DFT results

Compound & Space group & System & measured & Theory & Remark & Result \\
\hline
In4AsP2N & P-42m & - & - & DFT-LDA & - & volume per atom 22.8 A^3/atom \\
B₄N₃P & P-43m, No. 215 & neutral antisite P on the N sublattice, 64 atoms per supercell, pure elements as reference & - & MACE-MPA-0+D3(BJ) (machine-learned potential) & - & defect formation enthalpy ΔHf 2.46 eV \\
GeSi₃ & P3m1, No. 156 & P substitutional on Si (next to 1 Ge and 3 Si), 1 out of 27 & - & MACE-MPA-0 (machine-learned potential) & - & energy of substitution -0.05 eV \\
AlGa₂In₃N₆ & P31m, No. 157 & (10-10) face, 15.2 Å thick layer & - & DFT (PBE) & - & surface energy 1.10 J/m² \\
ZrGeO4 & I41/a & (001) surface, 5.3 Å film & - & DFT (PBE) & - & surface energy 0.85 J/m² \\
face-centered cubic Zn & - & (001) face, 3.8 Å thick layer & Zn (P63/mmc): work function = 4.4 eV (thermionic emission) & DFT (PBE) & - & work function Φ 4.11 eV \\
Bi₂BrI₅ & Cm, No. 8 & - & - & HSE06 hybrid DFT & - & computed bandgap 2.86 eV \\
Li₁₆N₈Nb₂O & R-3, No. 148 & neutral Cu interstitial defect, 27 atoms per supercell, pure elements as reference & - & MACE-MPA-0 (machine-learned potential) & - & defect formation enthalpy ΔHf 2.58 eV \\
AlGaO₃ & R3c, No. 161 & (11-20) face, 4.9 Å thick layer & - & HSE06@PBE & - & E_vac − E_CBM 4.26 eV \\
Cd₂SSe & P3m1, No. 156 & (11-20) face, 8.4 Å thick layer & - & PBEsol+D3 & - & E_vac − E_CBM 4.14 eV \\
NbPtS₆Sn & - & two-dimensional structure & - & DFT-LDA & - & mean density of states in a window of roughly ±0.4 eV centred on EF 0.334 states/eV per atom \\
Co & Fm-3m & (110) surface, 3.7 Å film & Co (Fm-3m): mean surface energy = 1.95 J/m² (solid at melting point) & DFT-LDA & doubtful: it includes the strain energy of another functional's geometry & surface energy 3.08 J/m² \\